Simulation summary

Within r2SCAN meta-GGA, the (10$\bar{1}$) NaGe$_{6}$As$_{6}$ surface [C2/m] (top layer As (out of GeAs), then As, Na, Ge, Ge, Ge (out of GeAs) and As and, on the other side, top layer As (out of GeAs), then As, Ge, Ge, Ge (out of GeAs) and As) is found to have an average surface energy of 0.18 J m-2 and a mean direction-averaged surface stress (tensile positive) of 0.3 N/m.
Within r2SCAN meta-GGA, the (101) SrPd$_{2}$Al$_{9}$ surface [I4$_{1}$/amd] (top layer 2 Al, then Pd and, on the other side, top layer Sr, then 2 Al) is found to have an average surface energy of 0.87 J m-2 and a mean direction-averaged surface stress (tensile positive) of 1.2 N/m.
Within r²SCAN+U, the (010) brownmillerite-type Ca$_{2}$FeGaO$_{5}$ surface (top layer a half layer of O, then Fe and, on the other side, top layer a half layer of O, then Ca) is found to have an average surface energy of 1.71 J m-2, a filled surface-state level above E$_{v}$ of 0.34 eV, an offset of the empty surface band minimum below the bulk CBM of 1.34 eV and a mean direction-averaged surface stress (tensile positive) of 1.0 N/m.
the (10$\bar{1}$0) ZnS surface [P3m1] (top layer ZnS (out of Zn$_{3}$S$_{3}$), then Zn$_{2}$S$_{2}$ and, on the other side, top layer Zn$_{2}$S$_{2}$ (out of Zn$_{3}$S$_{3}$), then Zn$_{3}$S$_{3}$) was studied in r2SCAN meta-GGA, where its average surface energy equals 0.79 J m-2, its filled surface-state level above E$_{v}$ equals 1.37 eV, its offset of the empty surface band minimum below the bulk CBM equals 0.72 eV and its mean direction-averaged surface stress (tensile positive) equals -0.2 N/m.
Within r2SCAN meta-GGA, the (10$\bar{1}$2) TiCuSn surface [P6$_{3}$mc] (top layer Cu, then Sn and 2 Ti and, on the other side, top layer Sn, then Cu and 2 Ti) is found to have an average surface energy of 1.31 J m-2 and a mean direction-averaged surface stress (tensile positive) of 1.6 N/m.
the (100) RuSb surface [Pnma] (top layer a half layer of Sb, then Sb and, on the other side, top layer a half layer of Sb, then 2 Ru) was studied in r2SCAN meta-GGA, where its average surface energy equals 1.92 J m-2 and its mean direction-averaged surface stress (tensile positive) equals 1.6 N/m.
Within r2SCAN meta-GGA, the (001) Ti$_{2}$Cu surface [I4/mmm] (top layer Cu, then Ti and, on the other side, top layer Ti, then Ti) is found to have an average surface energy of 1.93 J m-2 and a mean direction-averaged surface stress (tensile positive) of 1.7 N/m.
The (11-1) surface of Zn2Si2AsP3 [C2] (ending in ZnSiAsP over ZnP and, on the other side, ending in SiP over ZnP) was studied in r2SCAN meta-GGA, where its average surface energy equals 0.91 J m-2, its offset of the empty surface band minimum below the bulk CBM equals 0.59 eV and its mean direction-averaged surface stress (tensile positive) equals 0.8 N/m.
The (010) surface of SrGa2S4 [Fddd] (ending in S over 2 Sr and, on the other side, ending in S over Ga) was studied in r2SCAN meta-GGA, where its average surface energy equals 0.62 J m-2, its filled surface-state level above E$_{v}$ equals 0.46 eV and its mean direction-averaged surface stress (tensile positive) equals 0.2 N/m.
The (11-21) surface of LaPdIn [P-62m] (ending in PdIn over La and, on the other side, ending in 2 Pd over 2 La) was studied in r2SCAN meta-GGA, where its average surface energy equals 0.96 J m-2 and its mean direction-averaged surface stress (tensile positive) equals 1.0 N/m.
the (100) Y$_{2}$CoGa$_{8}$ surface [P4/mmm] (top layer Y$_{2}$CoGa$_{3}$, then 5 Ga and, on the other side, top layer 5 Ga, then Y$_{2}$CoGa$_{3}$) was studied in r2SCAN meta-GGA, where its average surface energy equals 1.06 J m-2 and its mean direction-averaged surface stress (tensile positive) equals 2.0 N/m.
Within r²SCAN+rVV10, the (010) HgCdTe$_{2}$ surface [Pmn2$_{1}$] (top layer HgTe, then HgTe and, on the other side, top layer CdTe, then CdTe) is found to have an average surface energy of 0.27 J m-2 and a mean direction-averaged surface stress (tensile positive) of 0.3 N/m.